Computed values

Within r2SCAN, Ti3Co20B6 in Fm-3m is found to have a Ti 3d orbital occupancy per atom of 2.9, a barycentre of the filled part of the Ti 3d band referenced to the Fermi energy of -2.54 eV, a Co 3d orbital occupancy per atom of 7.8, a barycentre of the filled part of the Co 3d band referenced to the Fermi energy of -2.58 eV, a B 2p orbital occupancy per atom of 2.9 and a barycentre of the filled part of the B 2p band referenced to the Fermi energy of -4.61 eV.
Within r2SCAN, YMg10Ag2 in Fmmm is found to have an Y 4d orbital occupancy per atom of 2.7, a barycentre of the filled part of the Y 4d band referenced to the Fermi energy of -1.10 eV, an Ag 4d orbital occupancy per atom of 9.9 and a barycentre of the filled part of the Ag 4d band referenced to the Fermi energy of -5.29 eV.
Within r2SCAN, PbGa2O4 in Ama2 is found to have a Pb 6s orbital occupancy per atom of 1.8, a mean energy of the filled lead 6s states measured from the valence band edge of -5.04 eV, a Pb 6p orbital occupancy per atom of 0.9, a mean energy of the filled lead 6p states measured from the valence band edge of -2.20 eV, a Ga 4s orbital occupancy per atom of 0.5 and a mean energy of the filled gallium 4s states measured from the valence band edge of -5.47 eV.
Within r2SCAN+rVV10, TlPbSnBr6 in P-31c is found to have a Sn 5s orbital occupancy per atom of 1.6, a mean energy of the filled tin 5s states measured from the valence band edge of -6.33 eV, a Sn 5p orbital occupancy per atom of 1.7, a Br 4p orbital occupancy per atom of 5.3 and a mean energy of the filled bromine 4p states measured from the valence band edge of -2.77 eV.